Calculated properties

rev-vdW-DF2 predicts that the reaction acac* → CH3CCHC(CH3)O* + O* on Al-terminated NiAl(100) (acac: acetylacetonate) has a C-O bond length in the transition state (breaking bond) of 2.06 Å, a magnitude of the imaginary vibrational wavenumber at the saddle point, slab kept rigid of 180 cm^-1, a q_Bader(ads) at the TS of -3.93 e and a ZPE correction to E_a,fwd of -0.03 eV.